hybrid DFT (HSE06) predicts that F5GeK2NaO (space group I4mm) (+1.5% (110) biaxial strain) has a conduction-band effective mass of 0.54 m0.
rev-vdW-DF2 gives AgCNO (space group P2_1/m) (under an applied pressure of 1.5 GPa) (remark: doubtful) a conduction-band effective mass of 2.04 m0.
PBEsol+U predicts that N2OTi2 (space group Cmc2_1) has a conduction-band effective mass of 1.00 m0.
DFT-PBEsol predicts that BaLa2MgS5 (space group I4/mcm) (-2% uniaxial strain along [110]) has a conduction-band effective mass of 0.46 m0.
DFT (LDA) gives B5AlN4P2 (space group R3) a conduction-band effective mass of 0.77 m0.
DFT-PBEsol predicts that FHLa2Se2 (space group P-6m2) has a conduction-band effective mass of 0.37 m0.
EV93 predicts that Au2Se3Si (space group Cmc2_1) has a conduction-band effective mass of 0.49 m0.
LAK predicts that In2B3N5 (space group I-4m2) (at 4 GPa) has a conduction-band effective mass of 0.26 m0.
rVV10 predicts that F4Ge (space group C2/c) has a conduction-band effective mass of 0.71 m0.
MGGAC gives C10H10O4S2 (space group P-1) (under an applied pressure of 4 GPa) a conduction-band effective mass of 1.33 m0.
vdW-DF2 predicts that C2N4Si (space group Pn-3m) (+2% (001) biaxial strain) has a conduction-band effective mass of 0.82 m0.
hybrid DFT (HSE06) predicts that AgLa2LiO2S2 (space group P-4m2) has a conduction-band effective mass of 0.38 m0.